Computed values

The beryllium-vacancy pair (Be_{Ga}–V_{Ga}) in hexagonal GaN (charge -2, spin 1, about C1 symmetry, nucleus: Ga with 4 N at 1.92 to 1.97 Å, 1.92 Å from the atom with the most spin) was studied in r2SCAN on HSE06 geometries (remark: the isotropic part lacks core polarization; in a test radical the isotropic part was over 25% off the all-electron value), where its isotropic hf interaction constant a of ⁶⁹Ga equals -61.7 MHz and its b(⁶⁹Ga) (axial hf term, A∥ = a + 2b) equals 1.01 MHz.